Calculated properties

| Crystal | Symmetry | Theory | Heat capacity per unit mass at constant volume and 298 K [J/(g K)] |
|---|---|---|---|
| hexagonal SrIn₂N₂ | No. 194 | DFT-r2SCAN | 0.311 |
| monoclinic CrSO₄·3H₂O | No. 9 | r2SCAN+U | 0.953 |
| orthorhombic LiTbO₂ | No. 62 | DFT-r2SCAN | 0.398 |
| cadmium silicon diphosphide chalcopyrite | - | DFT-r2SCAN | 0.419 |
| monoclinic Y₂Cl₃ (diyttrium trichloride) | No. 12 | r2SCAN+rVV10 | 0.413 |
| cubic Y₂(CO₃)₃ (diyttrium tricarbonate) | No. 199 | DFT-r2SCAN | 0.599 |
| tetragonal Y₂VO₄(AsO₄) | No. 119 | DFT-r2SCAN | 0.510 |
| monoclinic Sr₃MgCoO₆ | No. 15 | r2SCAN+U | 0.502 |